Computed values

| compound | case | theory | remark | E − E_polar [meV per 10-atom cell] |
|---|---|---|---|---|
| one-layer CuGaP2S6 sheet adopting the CuInP2S6 structure | antipolar configuration, cell rows with alternating polarization, in-plane lattice fixed to the polar form | DFT (LDA) | not checked against measurements | -41.1 |